Simulation summary

intermetallic Pt₂Ga₃ (space group P-3m1, trigonal), constrained to the Ni₂Ga₃ lattice
functional: r2SCAN
density of states within about 0.2 eV of the Fermi level: 0.143 states/eV per atom
Drude plasma energy (mean over directions): 6.244 eV
Drude plasma energy (in the basal plane): 6.863 eV
Drude plasma energy (along c): 4.773 eV
resistivity times mean free path, ρλ (mean over directions): 15.14 10⁻¹⁶ Ω m²
resistivity times mean free path, ρλ (in the basal plane): 12.59 10⁻¹⁶ Ω m²